Relaxed structures from a DFT study of dicobalt hexacarbonyl tert-butylacetylene adsorbed on 4H-SiC(0001), with one H on each top Si atom

They can include metastable forms and reference structures, such as a clean host or a free molecule. Learned potentials proposed many of the starting structures, and made any amorphous part.

A slab (C88Co2H48O6Si76), relaxed in r2SCAN+rVV10 with the first 57 atoms held:
220
Lattice="13.4033 0 0 -6.7016 11.6076 0 0 0 35" pbc="T T F"
H 0 0 5
H 5.291 0.611 5
H 10.582 1.222 5
H 2.469 1.833 5
H 7.76 2.444 5
H -0.353 3.055 5
H 4.938 3.666 5
H 10.229 4.277 5
H 2.116 4.887 5
H 7.407 5.498 5
H -0.705 6.109 5
H 4.585 6.72 5
H -3.527 7.331 5
H 1.764 7.942 5
H 7.054 8.553 5
H -1.058 9.164 5
H 4.233 9.775 5
H -3.88 10.386 5
H 1.411 10.997 5
C 0 0 6.098
C 5.291 0.611 6.098
C 10.582 1.222 6.098
C 2.469 1.833 6.098
C 7.76 2.444 6.098
C -0.353 3.055 6.098
C 4.938 3.666 6.098
C 10.229 4.277 6.098
C 2.116 4.887 6.098
C 7.407 5.498 6.098
C -0.705 6.109 6.098
C 4.585 6.72 6.098
C -3.527 7.331 6.098
C 1.764 7.942 6.098
C 7.054 8.553 6.098
C -1.058 9.164 6.098
C 4.233 9.775 6.098
C -3.88 10.386 6.098
C 1.411 10.997 6.098
Si 3.527 0.407 6.729
Si 8.818 1.018 6.729
Si 0.705 1.629 6.729
Si 5.996 2.24 6.729
Si 11.287 2.851 6.729
Si 3.175 3.462 6.729
Si 8.465 4.073 6.729
Si 0.353 4.684 6.729
Si 5.644 5.295 6.729
Si -2.469 5.906 6.729
Si 2.822 6.517 6.729
Si 8.113 7.128 6.729
Si 0 7.738 6.729
Si 5.291 8.349 6.729
Si -2.822 8.96 6.729
Si 2.469 9.571 6.729
Si -5.644 10.182 6.729
Si -0.353 10.793 6.729
Si 4.938 11.404 6.729
C 3.527 0.407 8.617
C 8.818 1.018 8.617
C 0.705 1.629 8.617
C 5.996 2.24 8.617
C 11.286 2.851 8.617
C 3.174 3.462 8.617
C 8.465 4.073 8.617
C 0.352 4.684 8.617
C 5.643 5.295 8.617
C -2.469 5.906 8.617
C 2.822 6.517 8.617
C 8.113 7.128 8.617
C 0 7.738 8.617
C 5.291 8.35 8.617
C -2.822 8.96 8.617
C 2.469 9.571 8.617
C -5.644 10.182 8.617
C -0.353 10.793 8.617
C 4.937 11.404 8.617
Si -0.001 0 9.245
Si 5.29 0.611 9.245
Si 10.581 1.222 9.246
Si 2.469 1.833 9.245
Si 7.76 2.444 9.245
Si -0.354 3.055 9.245
Si 4.938 3.666 9.245
Si 10.228 4.277 9.246
Si 2.116 4.888 9.245
Si 7.407 5.499 9.245
Si -0.706 6.109 9.246
Si 4.585 6.721 9.245
Si -3.527 7.331 9.246
Si 1.763 7.942 9.246
Si 7.054 8.553 9.246
Si -1.058 9.164 9.245
Si 4.232 9.775 9.246
Si -3.88 10.385 9.245
Si 1.411 10.996 9.245
C 13.402 0 11.128
C 5.29 0.612 11.13
C 10.58 1.222 11.129
C 2.468 1.833 11.129
C 7.76 2.444 11.128
C -0.354 3.055 11.128
C 4.937 3.666 11.129
C 10.228 4.277 11.13
C 2.115 4.888 11.128
C 7.407 5.499 11.129
C -0.706 6.109 11.13
C 4.585 6.721 11.128
C -3.528 7.331 11.13
C 1.763 7.942 11.13
C 7.054 8.553 11.129
C -1.058 9.163 11.129
C 4.232 9.775 11.129
C -3.881 10.385 11.128
C 1.41 10.996 11.129
Si 1.762 0.203 11.761
Si 7.055 0.815 11.761
Si 12.344 1.426 11.763
Si 4.231 2.037 11.764
Si 9.523 2.648 11.765
Si 1.409 3.26 11.761
Si 6.702 3.87 11.762
Si -1.412 4.48 11.765
Si 3.879 5.093 11.762
Si 9.17 5.702 11.765
Si 1.058 6.313 11.765
Si 6.348 6.924 11.764
Si -1.764 7.535 11.765
Si 3.526 8.146 11.765
Si -4.586 8.757 11.765
Si 0.705 9.367 11.764
Si 5.995 9.978 11.764
Si -2.117 10.588 11.761
Si 3.174 11.2 11.764
C 1.761 0.202 13.651
C 7.054 0.815 13.653
C 12.344 1.426 13.654
C 4.23 2.037 13.663
C 9.522 2.647 13.658
C 1.408 3.26 13.65
C 6.703 3.87 13.653
C -1.412 4.48 13.657
C 3.878 5.093 13.652
C 9.17 5.703 13.657
C 1.058 6.312 13.658
C 6.348 6.925 13.655
C -1.764 7.535 13.658
C 3.526 8.146 13.657
C -4.586 8.757 13.658
C 0.705 9.367 13.657
C 5.995 9.978 13.656
C -2.118 10.588 13.653
C 3.173 11.2 13.657
Si 13.401 0 14.272
Si 5.293 0.607 14.263
Si 10.581 1.222 14.273
Si 2.459 1.832 14.263
Si 7.758 2.444 14.272
Si -0.355 3.054 14.272
Si 4.94 3.673 14.265
Si 10.228 4.277 14.276
Si 2.116 4.886 14.273
Si 7.406 5.5 14.273
Si -0.706 6.108 14.277
Si 4.585 6.721 14.273
Si -3.528 7.332 14.275
Si 1.763 7.941 14.276
Si 7.053 8.553 14.275
Si -1.059 9.164 14.272
Si 4.232 9.775 14.274
Si -3.881 10.387 14.271
Si 1.41 10.997 14.272
H 0 0.004 15.761
H 5.304 0.592 15.754
H 10.582 1.222 15.764
H 2.427 1.828 15.752
H 7.75 2.44 15.763
H -0.351 3.049 15.761
H 4.95 3.697 15.756
H 10.226 4.276 15.766
H 2.122 4.877 15.763
H 7.402 5.498 15.763
H -0.705 6.108 15.767
H 4.587 6.716 15.763
H -3.528 7.333 15.765
H 1.763 7.942 15.766
H 7.053 8.554 15.765
H -1.061 9.17 15.764
H 4.232 9.775 15.764
H -3.876 10.395 15.763
H 1.406 11 15.763
H 4.153 2.074 16.986
H 6.76 0.698 17.927
H -2.036 10.769 17.907
C 4.102 2.123 18.059
O 0.71 3.971 18.315
O 3.342 5.908 18.343
O -5.387 11.261 18.321
O 7.277 4.041 18.353
C 1.851 0.577 18.729
C 1.463 3.212 18.718
C 3.838 4.96 18.744
C 6.235 3.804 18.76
C 6.798 0.552 19.009
C -1.92 10.679 18.99
C 4.539 1.512 19.169
H -1.263 9.831 19.196
H 0.707 11.278 19.216
Co 2.642 2.019 19.326
Co 4.619 3.473 19.346
H -2.895 10.465 19.427
H 7.287 1.416 19.461
C 5.389 0.35 19.589
C 5.469 0.22 21.108
C 2.364 1.88 21.082
C 4.818 3.68 21.106
H -0.608 10.974 21.378
H 4.48 0.067 21.541
H 5.906 1.114 21.555
O 2.194 1.789 22.208
O 4.944 3.803 22.235

A slab (C88Co2H48O6Si76), relaxed in r2SCAN+rVV10 with the first 57 atoms held:
220
Lattice="13.4033 0 0 -6.7016 11.6076 0 0 0 35" pbc="T T F"
H 0 0 5
H 5.291 0.611 5
H 10.582 1.222 5
H 2.469 1.833 5
H 7.76 2.444 5
H -0.353 3.055 5
H 4.938 3.666 5
H 10.229 4.277 5
H 2.116 4.887 5
H 7.407 5.498 5
H -0.705 6.109 5
H 4.585 6.72 5
H -3.527 7.331 5
H 1.764 7.942 5
H 7.054 8.553 5
H -1.058 9.164 5
H 4.233 9.775 5
H -3.88 10.386 5
H 1.411 10.997 5
C 0 0 6.098
C 5.291 0.611 6.098
C 10.582 1.222 6.098
C 2.469 1.833 6.098
C 7.76 2.444 6.098
C -0.353 3.055 6.098
C 4.938 3.666 6.098
C 10.229 4.277 6.098
C 2.116 4.887 6.098
C 7.407 5.498 6.098
C -0.705 6.109 6.098
C 4.585 6.72 6.098
C -3.527 7.331 6.098
C 1.764 7.942 6.098
C 7.054 8.553 6.098
C -1.058 9.164 6.098
C 4.233 9.775 6.098
C -3.88 10.386 6.098
C 1.411 10.997 6.098
Si 3.527 0.407 6.729
Si 8.818 1.018 6.729
Si 0.705 1.629 6.729
Si 5.996 2.24 6.729
Si 11.287 2.851 6.729
Si 3.175 3.462 6.729
Si 8.465 4.073 6.729
Si 0.353 4.684 6.729
Si 5.644 5.295 6.729
Si -2.469 5.906 6.729
Si 2.822 6.517 6.729
Si 8.113 7.128 6.729
Si 0 7.738 6.729
Si 5.291 8.349 6.729
Si -2.822 8.96 6.729
Si 2.469 9.571 6.729
Si -5.644 10.182 6.729
Si -0.353 10.793 6.729
Si 4.938 11.404 6.729
C 3.527 0.407 8.617
C 8.818 1.018 8.617
C 0.705 1.629 8.617
C 5.996 2.24 8.617
C 11.287 2.851 8.617
C 3.175 3.462 8.617
C 8.465 4.073 8.617
C 0.353 4.684 8.617
C 5.644 5.295 8.617
C -2.469 5.905 8.617
C 2.822 6.516 8.617
C 8.113 7.128 8.617
C 0 7.738 8.617
C 5.291 8.349 8.617
C -2.821 8.96 8.617
C 2.469 9.571 8.617
C -5.644 10.182 8.617
C -0.353 10.793 8.617
C 4.938 11.404 8.617
Si -0.001 -0.001 9.245
Si 5.291 0.611 9.245
Si 10.581 1.222 9.246
Si 2.469 1.833 9.245
Si 7.76 2.443 9.245
Si -0.353 3.054 9.246
Si 4.938 3.666 9.245
Si 10.229 4.276 9.246
Si 2.116 4.887 9.245
Si 7.407 5.499 9.245
Si -0.706 6.109 9.246
Si 4.585 6.72 9.246
Si -3.527 7.331 9.246
Si 1.764 7.942 9.246
Si 7.054 8.553 9.246
Si -1.058 9.163 9.246
Si 4.233 9.775 9.246
Si -3.88 10.385 9.245
Si 1.411 10.996 9.246
C 13.402 -0.001 11.128
C 5.291 0.61 11.129
C 10.581 1.221 11.129
C 2.469 1.832 11.128
C 7.761 2.443 11.128
C -0.353 3.054 11.129
C 4.938 3.665 11.128
C 10.229 4.276 11.13
C 2.116 4.887 11.129
C 7.408 5.499 11.129
C -0.706 6.109 11.129
C 4.585 6.72 11.129
C -3.527 7.331 11.13
C 1.764 7.942 11.129
C 7.054 8.552 11.13
C -1.058 9.163 11.129
C 4.232 9.774 11.129
C -3.88 10.384 11.128
C 1.411 10.996 11.129
Si 1.763 0.201 11.759
Si 7.055 0.814 11.763
Si 12.345 1.425 11.764
Si 4.233 2.036 11.761
Si 9.524 2.647 11.764
Si 1.41 3.258 11.762
Si 6.703 3.869 11.76
Si -1.411 4.48 11.766
Si 3.88 5.091 11.762
Si 9.171 5.702 11.765
Si 1.058 6.313 11.763
Si 6.349 6.923 11.765
Si -1.764 7.534 11.765
Si 3.527 8.145 11.764
Si -4.585 8.756 11.765
Si 0.705 9.367 11.764
Si 5.996 9.977 11.764
Si -2.117 10.588 11.763
Si 3.174 11.2 11.764
C 1.762 0.2 13.648
C 7.055 0.814 13.655
C 12.345 1.425 13.655
C 4.232 2.036 13.655
C 9.524 2.647 13.657
C 1.411 3.257 13.656
C 6.704 3.869 13.65
C -1.41 4.479 13.658
C 3.88 5.091 13.655
C 9.171 5.701 13.657
C 1.058 6.314 13.653
C 6.349 6.923 13.658
C -1.763 7.534 13.658
C 3.527 8.145 13.656
C -4.585 8.756 13.658
C 0.705 9.367 13.656
C 5.996 9.977 13.655
C -2.117 10.589 13.656
C 3.174 11.2 13.657
Si 5.291 0.61 14.269
Si 10.582 1.221 14.273
Si 2.466 1.826 14.26
Si 7.76 2.444 14.271
Si -0.353 3.053 14.274
Si 4.943 3.667 14.261
Si 10.229 4.276 14.276
Si 2.114 4.889 14.267
Si 7.408 5.497 14.274
Si -0.705 6.109 14.277
Si 4.585 6.72 14.274
Si -3.527 7.33 14.275
Si 1.763 7.942 14.274
Si 7.054 8.552 14.276
Si -1.058 9.163 14.274
Si 4.233 9.774 14.274
Si -3.881 10.386 14.272
Si 1.411 10.996 14.273
Si 6.701 11.606 14.271
H 2.454 1.799 15.75
H 0.003 0 15.76
H 5.29 0.613 15.76
H 10.584 1.222 15.764
H 7.756 2.447 15.762
H -0.346 3.048 15.765
H 4.964 3.672 15.752
H 10.229 4.275 15.766
H 2.107 4.9 15.759
H 7.406 5.49 15.763
H -0.699 6.111 15.766
H 4.579 6.716 15.765
H -3.527 7.33 15.765
H 1.764 7.941 15.762
H 7.053 8.553 15.766
H -1.059 9.167 15.765
H 4.233 9.773 15.764
H -3.882 10.395 15.763
H 1.408 10.998 15.764
H 3.196 3.337 16.999
H 5.942 2.217 17.753
H 4.056 0.435 17.945
C 3.177 3.352 18.073
O 0.808 0.472 18.405
O -0.443 4.639 18.419
O 6.061 5.719 18.361
O 1.874 6.962 18.448
C 1.211 1.467 18.799
C 6.081 2.125 18.833
C 0.428 4.011 18.807
C 5.071 5.317 18.77
C 2.523 6.098 18.819
C 4.284 0.395 19.012
H 6.82 1.342 19.018
C 3.737 2.791 19.155
H 6.482 3.065 19.212
H -1.633 11.259 19.167
Co 1.792 3.012 19.38
Co 3.535 4.738 19.375
H 3.393 0.062 19.546
C 4.76 1.762 19.53
C 4.973 1.695 21.04
C 1.588 2.819 21.142
C 3.749 4.945 21.134
H 5.708 0.925 21.282
H 5.341 2.647 21.426
H 4.044 1.451 21.557
O 1.469 2.695 22.271
O 3.888 5.071 22.26
